First-principles data

At the PBEsol level, rhombohedral SnPbSc2O6 (R-3) (remark: doubtful) shows a hole conductivity effective mass (directional harmonic mean) of 6.885 m₀. At the r2SCAN level, rhombohedral PbTlTeBr (R3m) shows a hole conductivity effective mass (directional harmonic mean) of 0.413 m₀.